Calculated properties

Task: estimate the r²SCAN+rVV10 result for C6H9IO4 (P212121).
Answer: nearest neighbours (H–O) 0.98 Å, nearest neighbours (C–H) 1.09 Å, nearest neighbours (C–O) 1.41 Å and nearest neighbours (C–I) 2.17 Å